α-cristobalite SiO2(101) with 4.9 Si-CH3 per nm², etch step (*O)3Si(CH3) + H2O(g) → (*O)2Si(CH3)(OH) + *OH (H2O breaking the Si-O back bond), 1.63 nm² supercell; r²SCAN+rVV10; slab valence band maximum (VBM) including surface states, relative to vacuum, before reaction: -7.32 eV; pre-reaction lowest unoccupied energy level of the slab with respect to vacuum: -0.65 eV; change Δp in the outward component of the cell's electric dipole moment from the starting surface to the activated complex: 0.06 e Å
elementary step RhHCl₂* → RhCl₂* + H* at the Al/Rh-terminated (110) surface of RhAl; rev-vdW-DF2; dTS(Rh-H), breaking bond: 1.97 Å; TS imaginary mode frequency with a frozen slab (absolute value): 508 cm⁻¹; net QTAIM charge on the adsorbate in the transition state: -1.65 e; zero-point vibrational energy correction to the forward reaction barrier: -0.07 eV
SiO2 on the polar faces of GaN, N atom (bonded to 4 Ga at 1.92 to 1.99 Å; 2.4 Å from the defect's centre; 6.0 Å into the GaN from the interface at the N face (000-1) of GaN) at interstitial H (charge -1; 4.6 Å into the GaN from the interface at the N face (000-1) of GaN) in a stack; HSE06 ΔSCF (remark: atoms' shifts narrowly missed their lab check; one small model of the interface); N 1s core-level shift relative to the mean binding energy inside defect-free GaN: -0.55 eV
amorphous In-Ga-Zn-O (In:Ga:Zn = 2:1:1), O atom (of a hydroxyl; neighbours Zn at 1.98 Å (which has 5 O), In at 2.06 Å (5 O); H at 0.985 Å; 0.98 Å from the defect) at interstitial H (charge +1; as a hydroxyl; nearest metals Zn at 2.5 Å, In at 2.5 Å, In at 2.6 Å, Ga at 2.7 Å and In at 3.1 Å), broadened by 1 eV, energy scale aligned to the experimental peak of ZnO; LAK with a full core hole on r²SCAN geometries (remark: such values missed their lab check; a learned potential made the glass); E_onset (O K-edge, σ = 0.25 Mb): 532.95 eV; spectral centroid Ec of the oxygen K-edge absorption in the range 528 to 548 eV: 539.59 eV; energy of the sole O K-edge XANES peak: 538.3 eV
amorphous InGaZnO4, O atom (bonded to 2 In and 1 Ga at 1.85 to 2.25 Å), defect-free, quenched sample 5; r2SCAN meta-GGA (remark: such values missed their lab check; a learned potential made the glass); C_Q(¹⁷O): -4.08 MHz; electric field gradient asymmetry parameter: 0.55
hydroxylated (1̄11) face of monoclinic-phase HfO₂ bearing 2.3 terminal and 2.3 bridging OH groups per square nanometer, C atom (in C9H17HfN2O3; bonded to H, 2 C and Hf; one of 5 alike) of the adsorbed product of the step O-Hf(C5H5)(NMe2)2* + O3 → O-Hf(C5H5)(NMe2)(NMeCH2-OOOH)* (earlier: HfCp(NMe2)3 binds at O-H and loses NMe2 as HNMe2), coverage = 0.76/nm2; PBEsol ΔSCF on r²SCAN+rVV10 geometries (remark: its lab check passed, but had no case like this; the product may have lower forms); EB(C 1s) (adsorbate-free surface E_vac = 0, calibrated to one experimental line): 289.72 eV
elementary step Ni(C₂H₅)Cl* → Ni(C₂H₄)Cl* + H* at the Al/Ni-terminated (110) surface of NiAl; r²SCAN+rVV10//rev-vdW-DF2 (remark: this method puts whole depositions too far uphill); ΔrE for separately adsorbed species: -0.22 eV
monoclinic ZrO2 (space group P21/c), Si on Zr's site next to interstitial H, charge +1, atom: Zr with 7 O at 2.03 to 2.52 Å, 3.1 Å from the defect; r2SCAN meta-GGA; ground-state Bader charge of Zr: 2.67 e; Bader charge difference Δq of Zr (defective minus pristine crystal): 0.01 e